Calculated properties

r2SCAN+rVV10 run on amorphous Al2O3 film surface with an areal OH density of 7.2/nm², reaction O-H* + CoCp(CO)2 → O-Co(CO)2* + CpH (CoCp(CO)2 = dicarbonyl(cyclopentadienyl)cobalt), A = 1.11 nm² per cell (remark: one patch of a glass that a learned potential made; the slab has a lower form) finished: length of the new Co-O bond in the product = 1.91 Å